First-principles data

ThO(OH)Cl (#156) (gap: G0W0) was studied in the Bethe-Salpeter equation (on r2SCAN's bands), where its BSE-calculated electron–hole binding energy of the lowest-lying spin-singlet exciton equals 1.029 eV, its E(first bright exciton) − E(S1) equals 0.000 meV, its total oscillator strength of the first bright excitonic transition equals 0.93 per nm³ and its singlet–triplet exchange splitting of the lowest exciton equals 73.3 meV.

Within the Bethe-Salpeter equation (on r2SCAN's bands), CeNF (#129) is found to have a BSE-calculated electron–hole binding energy of the lowest-lying spin-singlet exciton of 0.437 eV, an E(first bright exciton) − E(S1) of 0.000 meV, a total oscillator strength of the first bright excitonic transition of 1.70 per nm³, an oscillator strength f of the lowest-energy bright exciton, maximized over light polarization of 2.5 per nm³ and a singlet–triplet exchange splitting of the lowest exciton of 75.3 meV.